Crystal & System & Method & Remark & Result \\
\hline
reaction [Pb(H2O)6]²⁺ + C2H3N3 ⇌ [Pb(C2H3N3)(H2O)5]²⁺ + H2O in aqueous solution & ligand, in any protonation state: 1,2,4-triazole & ωB97M-V/SMD//B3LYP-D4 with no outer waters & this method missed its lab check; the method's mean absolute error on like measurements is 8.1 log units & base-10 logarithm of the binding constant K at 25 °C -1.2; standard molar Gibbs energy of reaction at 25 °C 7.0 kJ/mol \\
AlN(10-10) with NH2 and H coadsorbed one per site on all first-layer Al and N atoms respectively & band of the wag of NH2 bonded to Al (3 modes per cell) at the reacting site after the step N-H* + MoO2Cl2 → N-MoO2Cl* + HCl, 0.9 nm² surface cell & rev-vdW-DF2 & the product may have lower forms; less sure, as it couples to atoms that were held & intensity-weighted ⟨ν̃_harm⟩ 655 cm⁻¹ \\
P-doped silica glass (PSG, atomic P/Si = 1/8, Si32P4O74 supercell) & reaction P-O + H2O → P-OH + H-O of one molecule with one P-O bond, at one 1.58 Å bond picked for a low transition state and for a low product, with the attacked P bonded to 4 O, and the leaving O to 1 P and 1 Si at an angle of 147° to the bond, in the product & r²SCAN+rVV10 & the glass is a bond-switching model; other bonds change too & Bader atomic charge Q of the attacked phosphorus centre 3.75 e; Bader charge of the leaving oxygen -1.49 e; partial charge (Bader) on the molecule's O -1.45 e; atoms-in-molecules (AIM) net charge of the transferred hydrogen 0.68 e \\
gaseous Sn(acac)2⁺ & doublet, cation of: bis(acetylacetonato)tin & ωB97X-D3(BJ) & - & ZPVE 6.173 eV \\